Calculated properties

| Compound | Symmetry | Method | Volume [Å³ per atom] |
|---|---|---|---|
| CaTi₂O₅ | Cmmm, No. 65 | HSE | 11.1 |
| ScZrMnAl₂Si | Cmc2₁, No. 36 | r²SCAN | 16.8 |
| Ni₅Ga₂SiB₂ | P4/mbm, No. 127 | r²SCAN | 10.3 |
| β-NaFeO2-type magnesium silicon nitride | - | LDA | 10.4 |
| NH₄TlGe₂Cl₆ | Pc, No. 7 | r2SCAN+rVV10 | 20.8 |
| Al₂PI₃ | I4̄2d, No. 122 | r²SCAN | 32.6 |
| Tm2BiAuV4O16 | P-4m2 | r²SCAN | 12.9 |
| Pd₉Te₈ | Fm3̄m, No. 225 | r²SCAN | 24.4 |